First-principles data

r²SCAN ΔSCF on r²SCAN+rVV10 geometries predicts that a C atom (bonded to H, 2 C and Hf; one of 5 alike) of intact adsorbed HfCp(NMe2)3 on F–Si(100)(2×1) with one Si–F bond per dimer atom (coverage 0.85 per nm²) (remark: not checked against measurements; partly dissociated, with a bond stretched by over 18%; at best metastable, as a reacted form is lower) has a C 1s ΔBE relative to C bound to H, 2 C and Hf in gaseous CpHf[N(CH3)2]3 of 0.64 eV, an initial-state part of the C 1s shift (relative to C bonded to H, 2 C and Hf in gaseous HfCp(NMe2)3) of 1.59 eV and a final-state shift ΔEf of the C 1s level relative to C bonded to H, 2 C and Hf in gaseous (C5H5)Hf(NMe2)3 of -0.95 eV. RPBE gives N diffusion along the Σ3(112)[1-10] symmetric tilt GB in fcc Rh (remark: the same calculation in r2SCAN missed its lab check) a ΔE_sub of N relative to the most stable N state there of 0.97 eV and an energy of interstitial N above the most favourable N configuration there of 0.00 eV. RPBE-D3(0) on r²SCAN+rVV10 geometries predicts that one H2 molecule on free-standing monolayer 1H-MoSe2 with O in place of one Se of the upper face (remark: r2SCAN+rVV10 missed its lab check on the few such cases measured) has an E_ads in the upper-side physisorption well (negative = bound) of -0.112 eV. transition-state theory on RPBE with r²SCAN+rVV10's prefactor gives one Mo adatom on strained Al(111) (εxx = εyy = +1.5%) (remark: not checked against measurements; functionals disagree on its spin; the prefactor is assumed, and may be tenfold off; only a scale, as the barrier is under 3 kT) an adatom-surface atom exchange rate per path at 250 °C of 3.4e+11 s⁻¹ and an adatom-surface atom exchange rate per path at 400 °C of 5.7e+11 s⁻¹. transition-state theory on r²SCAN+rVV10 predicts that the reaction Zn-O + CH3OH → Zn-OCH3 + H-O of one molecule with one Zn-O bond in amorphous-phase InGaZnO4 (at one 1.97 Å bond picked for a low transition state, with the attacked Zn bonded to 4 O, and the leaving O to 2 Zn and 2 In at angles of 84°, 113° and 166° to the bond) (remark: not checked against measurements; a learned potential made the glass; other bonds change too; may be several orders of magnitude too high; the search is unsure in glasses with a metal; the highest of 2 saddles; includes the molecule's move from another atom, where it may react more easily; rough, as the saddle's unstable mode wasn't resolved; a higher saddle may lie on the way; no tunnelling or back reaction) has a log10 rate coefficient (s⁻¹, molecule already at the bond, 25 °C) of 11.9. LAK on r²SCAN geometries predicts that an O atom (bonded to 2 Ga and 1 Zn; 3.44 Å from the defect) at interstitial H (charge -1; as a hydroxyl; nearest metals Zn at 2.5 Å, Zn at 2.5 Å, Ga at 2.6 Å, Ga at 2.6 Å and Ga at 2.9 Å) in amorphous In-Ga-Zn oxide (In:Ga:Zn = 1:2:1) (remark: such values missed their lab check; a learned potential made the glass; metals trap two of the electrons, and in HSE06 such forms are almost never as stable as charge +1; includes a lasting rearrangement of the glass; the sign means little, as η is near 1) has a nuclear quadrupole coupling constant C_Q of ¹⁷O of -4.29 MHz. LAK on r²SCAN geometries predicts that a Zn atom (bonded to 4 O; 1.87 Å from the defect) at an O vacancy (charge +2; the missing O was bonded to 4 Zn; nearest metals Zn at 1.9 Å, Zn at 2.0 Å, Zn at 2.3 Å, Zn at 2.4 Å and Ga at 2.9 Å) in amorphous Ga-Zn-O with Ga:Zn = 1:5 (remark: such values missed their lab check; a learned potential made the glass) has a ⁶⁷Zn C_Q of -29.2 MHz. HISS predicts that Cu incorporated on the Mg sublattice in B1 MgO (net spin 1 μB at charge 0 and 0 μB at charge -1) (remark: such values missed their lab check) has a ΔE_rel at q = 0, initial geometry q = -1 of 1.48 eV, a Huang–Rhys factor for lattice relaxation after the charge-state change -1 → 0, evaluated in charge state 0 of 21, a ħω_eff, charge state q = 0, along the 0/-1 configuration coordinate of 65 meV, a ΔE_rel at q = -1, initial geometry q = 0 of 1.54 eV, a Huang–Rhys factor for lattice relaxation after the charge-state change 0 → -1, evaluated in charge state -1 of 22 and a ħω_eff, charge state q = -1, along the 0/-1 configuration coordinate of 65 meV. optB88-vdW//rev-vdW-DF2 gives the reaction Ru(Me-amd)2(CO)2* → Ru(CH3NC(CH3)NCH2)(Me-amd)(CO)2* + H* on Ru(0001) precovered with 10.1 H per nm² (1.59 nm² cell, Me-amd: N,N'-dimethylacetamidinate) (remark: the same calculation in rev-vdW-DF2 missed its lab check on clean surfaces' barriers; a stray imaginary mode, so a lower structure may lie near; the search may have missed a lower arrangement of the layer; the clean surface was searched harder than the layer) a change in apparent activation energy relative to the clean surface, both measured from the gas phase of 1.27 eV. r2SCAN meta-GGA predicts that a freestanding (101) thin film (t = 1.86 nm) of Al3Ru2 [I4/mmm] (31 atomic layers, both faces Al-terminated and cut 0.58 Å above the next Al layer) (remark: this method missed its lab check on elements' work functions) has a workfunction ϕ of 4.04 eV. transition-state theory on HSE06-D3(BJ)//r²SCAN+rVV10 gives the reaction O-Fe(acac)2* + H2O → O-Fe(OH)(acac)* + Hacac (co-reactant's ligand exchange; following O-H* + Fe(acac)3 → O-Fe(acac)2* + Hacac; the grafted Fe is bonded to one O of the surface) on SiO2(101) surface (α-cristobalite) bearing 4.9 OH/nm² as single silanols (1.63 nm² cell) (remark: r2SCAN+rVV10 missed its lab check on barriers; a higher saddle may lie on the way; a lower path may exist; the products lie above the transition state) a log10 of the gas-surface reaction rate in s⁻¹ per free site at a reactant gas pressure of 1 Torr and 100 °C of -0.5, a log10 of the gas-surface reaction rate in s⁻¹ per free site at a reactant gas pressure of 1 Torr and 200 °C of -0.2, a log10 of the gas-surface reaction rate in s⁻¹ per free site at a reactant gas pressure of 1 Torr and 300 °C of 0.1, a log10 of the gas-surface reaction rate in s⁻¹ per free site at a reactant gas pressure of 1 Torr and 400 °C of 0.2, a base-10 logarithm of the rate constant (s⁻¹) at 100 °C, with the adsorbed state as the initial state of 0.9 and a base-10 logarithm of the rate constant (s⁻¹) at 200 °C, with the adsorbed state as the initial state of 3.4. B3LYP-D4/C-PCM gives the aqueous cleavage of the Si-O bond of Si(OH)3-OTi(OH)3 (a cluster model of a silicate of Ti) by water (3 further explicit waters, in pure water, associative path) (remark: this method missed its lab check; the metal has fewer neighbors than in many solids, so may react far more easily than its film; the metal may hold too few waters; forms with a further bridge, which can be much lower, were left out) a Gibbs energy change at 25 °C on going from the structure at the foot of the ωB97M-V barrier to the one at its top of 74.7 kJ/mol.